Simulation summary

* RuCp2 adsorbed on Ru(10-15): rev-vdW-DF2 (remark: some starts fell apart, so it may be short-lived) shortest Ru_ads–Ru_surf distance 2.56 Å, shortest interfacial C–Ru bond, adsorbate C to surface Ru 2.14 Å, d_max(C-C) within the adsorbate 1.50 Å, maximum Ru–C bond distance in the adsorbate 2.50 Å